DFT results

Q: What does GGA-PBEsol give for Pb$_{3}$ZrTi$_{2}$O$_{9}$ (P4mm)?
A: The lattice constant a is 3.953 Å, the lattice constant c is 12.60 Å, the density is 8.036 g/cm³, the mean distance to the nearest neighbour is 2.044 Å, the shortest distance from Ti to its first shell of neighbours is 1.769 Å and the longest distance from Ti to its first shell of neighbours is 1.994 Å.